DFT results

Crystal  Space group  System  Method  Remark  Result
KCdBiCl₆  #149  -  MACE-MPA-0 (machine-learned potential)  -  elastic tensor component C44 4.76 GPa; isotropic Poisson ratio (VRH) 0.305; polycrystalline P-wave velocity 2.439 km/s; shear sound speed (polycrystalline) 1.290 km/s; θD^el 133.3 K
Mg₂BN₂Br  #15  (0 1 0)-oriented surface, thickness t = 9.9 Å  LDA  -  ionisation energy 5.46 eV
Ti4SbN2S  P-6m2  -  HSE06  -  density of states N(E) averaged over approximately EF ± 0.2 eV 0.356 states/eV per atom
VSe  #63  -  PBEsol+DMFT  -  largest screened d-shell local moment in the paramagnetic phase 2.897 μ_B; largest unscreened (instantaneous) d-shell local moment 3.046 μ_B
CaLaCo4P4  P4/mmm  (101) surface, 3.5 Å film  PBEsol  -  computed band gap Eg 0.00 eV
VB₃  #12  -  r2SCAN+D3(BJ)-ATM  -  density of states N(E) averaged over approximately EF ± 0.4 eV 0.171 states/eV per atom
Ga2Se5  C2/m  sheet, 2 layers  rev-vdW-DF2  -  electron affinity (EA) 4.24 eV
Cs2PdI2Cl4  I4/mmm  (100) surface, 16.1 Å film  HISS  -  computed minimum direct band gap 2.434 eV
MgSc₂MnO₆  #148  (112̄0)-oriented surface, thickness t = 7.9 Å  HSEsol  -  ionisation energy 6.96 eV
RhNiP  P4/nmm  (100) surface, 3.5 Å film  r²SCAN  -  computed band gap Eg 0.00 eV
TiCoAl  #107  (1 0 0)-oriented surface, thickness t = 4.2 Å  BEEF-vdW  -  electron work function 3.97 eV
beta-Er₂Si₂O₇  -  -  r²SCAN  doubtful: the cell isn't fully relaxed  net magnetization 0.55 μ_B/atom